Calculated properties

low-cristobalite SiO2 (101) facet terminated by single silanols at 4.9/nm², surface O atom (bonded to Si, and to Mg of the adsorbate; 0.3 Å below the adsorbate-free surface's top heavy atom) beside the adsorbed product of the step O-Mg(C5H5)* + H2O → O-Mg(OH)* + CpH (earlier: MgCp2 binds at O-H and loses Cp as CpH), adsorbate coverage of 0.61 per nm² by PBEsol ΔSCF on r²SCAN+rVV10 geometries (remark: its lab check passed, but had no case like this; the product may have lower forms) → core-level O 1s binding energy (from the vacuum level of the adsorbate-free surface, calibrated to one measured line) 536.01 eV, core-level O 1s binding-energy shift (relative to the substrate's own line) -1.93 eV
hydroxylated α-Al2O3(0001), with 15.3 bridging OH per nm², surface O atom (bonded to 2 Al, and to Si of the adsorbate; accepting an H bond from O; 0.1 Å above the adsorbate-free surface's top heavy atom) beside the adsorbed product of the step O-H* + SiH2(NHtBu)2 → O-SiH2(NHtBu)* + tBuNH2, coverage 0.73 per nm² by r²SCAN ΔSCF on r²SCAN+rVV10 geometries (remark: its lab check passed, but had no case like this; the product may have lower forms) → core-level O 1s binding energy (from the vacuum level of the adsorbate-free surface, calibrated to one measured line) 535.17 eV, core-level O 1s binding-energy shift (relative to the substrate's own line) 0.93 eV, initial-state part of the O 1s shift (relative to the substrate's own line) 0.63 eV, final-state (screening) part of the O 1s shift (relative to the substrate's own line) 0.30 eV
surface-hydroxylated m-HfO2(-111) (2.3 OH_t and 2.3 OH_br per nm²), surface O atom (bonded to 2 Hf, and to Hf of the adsorbate; 0.7 Å below the adsorbate-free surface's top heavy atom) beside the adsorbed product of the step O-H* + O-HfBr3* → (O)2HfBr2* + HBr (earlier: HfBr4 binds at O-H and loses Br as HBr), adsorbate coverage of 0.76 per nm² by PBEsol ΔSCF on r²SCAN+rVV10 geometries (remark: its lab check passed, but had no case like this; the product may have lower forms) → core-level O 1s binding energy (from the vacuum level of the adsorbate-free surface, calibrated to one measured line) 535.39 eV, core-level O 1s binding-energy shift (relative to the substrate's own line) 0.04 eV